First-principles data

According to r2SCAN-D4/SMD//B3LYP-D4, the reaction of Zr(OH)3(OZrF(OH)2) with HCl in water to yield ZrFCl(OH)2 and Zr(OH)4 (1 M in pure H2O, no dissociation, no explicit solvent waters) (remark: checked against only a few measurements) has a Gibbs energy of reaction at 25 °C of -27.7 kJ/mol.
At the ωB97M-V//ωB97X-D3(BJ) level, the gas-phase dissociation SnMe3(SiCl3)⁺ → SnMe2(SiCl3)⁺ + CH3 (remark: not checked against measurements) shows a dissociation energy at 0 K of 1.09 eV.
According to PBE0-D3(BJ), the gas-phase reaction B(NEt2)3 + HF → BF(NEt2)2 + HNEt2 (remark: not checked against measurements) has a reaction enthalpy at 298 K of -68.2 kJ/mol and a reaction entropy at 298 K and 1 bar of 59 J/(mol K).
At the r2SCAN level, a Ga atom (bonded to 4 O; 3.18 Å from the defect) at interstitial H (charge +1; as a hydroxyl; nearest metals Ga at 2.3 Å, Zn at 2.4 Å, Ga at 2.5 Å, Zn at 2.7 Å and Ga at 2.9 Å) in In-Ga-Zn oxide (amorphous, 1:2:1 metal atomic ratio) (remark: such values missed their lab check; a learned potential made the glass) shows a quadrupole coupling C_Q of ⁷¹Ga of -24.6 MHz and a field-gradient asymmetry η of 0.35.
According to PBE0-D3(BJ)//ωB97X-D3(BJ), gaseous MoF2 (name: molybdenum difluoride) (remark: not checked against measurements) has a vertical ionization energy of 8.97 eV, an adiabatic ionization energy of 8.78 eV and a vertical electron affinity of 0.83 eV.
According to B2GP-PLYP-D3(BJ)//ωB97X-D3(BJ), the gas-phase dissociative ionization e⁻ + InMe(hfac) → InMe⁺ + hfac + 2 e⁻ (hfac: hexafluoroacetylacetonato) (remark: not checked against measurements) has a thermochemical threshold energy at 0 K of 10.20 eV.
According to rev-vdW-DF2, cyclo[CH(SiH3)CHCHCHCH]* -> cyclo[CH(SiH2)CHCHCHCH]* + H* on Si-terminated Mo3Si(110) has a Si-H distance in the transition state (breaking bond) of 2.25 Å, a magnitude of the transition state's imaginary frequency (rigid slab) of 425 cm-1, a net Bader charge on the adsorbate in the transition state of -1.04 e and a zero-point correction to the forward barrier of -0.07 eV.
According to harmonic transition-state theory on optB88-vdW//rev-vdW-DF2, the reaction C2H2* → 2 CH* on Al-terminated γ-TiAl(110) (remark: the same calculation in rev-vdW-DF2 missed its lab check on barriers) has a log10 of the forward rate constant in s⁻¹ (200 °C) of 10.8, a log10 of the forward rate constant in s⁻¹ (300 °C) of 11.2, a log10 of the forward rate constant in s⁻¹ (400 °C) of 11.6, a log10 of the backward rate constant in s⁻¹ (300 °C, per site at unit coverages) of 5.7 and a log10 of the reaction probability per collision from the gas (300 °C) of 0.0.
At the r2SCAN+rVV10 level, the reaction Si-F + NH3 → Si-NH2 + HF of one molecule with one Si-F bond in fluorosilicate glass (SiOF) with 7% F (modelled as Si36F8O68) (at one 1.58 Å bond picked as typical, with the attacked Si bonded to F at 1.58, O at 1.60, O at 1.62 and O at 1.62 Å, and the leaving F to 1 Si, in the product) (remark: the glass is a bond-switching model) shows a distance from the attacked Si to the molecule's N of 1.67 Å.
At the ωB97M-V/SMD//B3LYP-D4 level, the first transition state in the aqueous oxidation of the Si-Si bond of SiH(SiH3)2-SiH3 (a cluster model of silicon) by H2O2 with NH3 (3 further explicit waters, etchant at 1 mol/L, its parts already together, multistep oxidation; at this point: Si-O forms) shows a Si-Si Wiberg bond order (bond to the leaving group) of 0.97, an intrinsic atomic orbital charge on the central Si of -0.01 e and an intrinsic atomic orbital charge on the leaving Si of 0.46 e.
According to RPBE, Rh_6 on TiN(111):NH, with NH in all sites of the next N layer (before reaction with the surface) (remark: the same calculation in r2SCAN+rVV10 missed its lab check; a lower flat form between the capping groups may have been missed; rests on an intact structure that is metastable against reacting with the surface; an idealized termination) has an energy of the heaped or upright form less the flat-lying form of -1.68 eV.
According to rev-vdW-DF2, the band of the Si-H stretch of SiH bonded to three Si (the lower in wavenumber of 2 such; 2 modes per cell) at the reacting site after the step Si-H* + Hf(NEtMe)4 → Si-Hf(NEtMe)3* + HNEtMe on H-terminated Si(111) (one H per surface Si atom) (cell area 1.2 nm²) (remark: not checked against measurements; the product may have lower forms) has an infrared intensity (per cell, field normal to the surface) of 24 km/mol.
At the HSE06 level, an O vacancy with added H and F near the interface of amorphous Al2O3 on bixbyite In2O3(001) (0.1 Å into the amorphous Al2O3 from interface 1) (remark: one site in one model; a nearby site is lower; a lower state of another sort isn't counted; a lower structure may be missing; not checked against measurements) shows a binding energy (positive if bound) relative to a free H atom and a free F atom (charge +2 before and after) of 8.09 eV, a binding energy (positive if bound) relative to a free H atom and a free F atom (Fermi level at the VBM of bixbyite In2O3) of 8.09 eV, a binding energy (positive if bound) relative to a free H atom and a free F atom (Fermi level at mid-gap of bixbyite In2O3) of 8.09 eV and a binding energy (positive if bound) relative to a free H atom and a free F atom (Fermi level at the CBM of bixbyite In2O3) of 8.09 eV.
At the r2SCAN + a wind-force scattering model level, the Hf solute–vacancy exchange jump into a neighboring Ta site of cubic Ta (space group Im-3m, #229) (d = 2.86 Å, Δ(x, y, z) = (0.5, 0.5, 0.5) in fractional coordinates) (remark: this method missed its lab check; its sign is often wrong in transition metals) shows an electron-wind coefficient K, the wind's effective charge times the resistivity (negative if pushed along the electron flow) (current along the jump) of 66 μΩ cm.
According to ωB97M-V/C-PCM//B3LYP-D4, the aqueous cleavage of the Ge-H bond of GeH(GeH3)2-H (a cluster model of germanium) by HF (6 further explicit waters, etchant at 1 mol/L, direct path with no adduct) (remark: this method missed its lab check) has a Gibbs energy of the reactant complex relative to the separated reactants (25 °C) of 45.9 kJ/mol, a Gibbs energy of the transition state relative to the separated reactants (Ge-F forms, Ge-H breaks and H transfer, 25 °C) of 152.3 kJ/mol and a Gibbs energy of the product complex relative to the separated reactants (25 °C) of 43.6 kJ/mol.
According to r2SCAN+rVV10, zb-AlN:Y with Y on 16.7% of cation sites (relaxed lattice parameters and positions (zero stress), one Al40Y8N48 SQS, no configurational averaging) (remark: not checked against measurements) has a lattice constant a of 4.509 Å.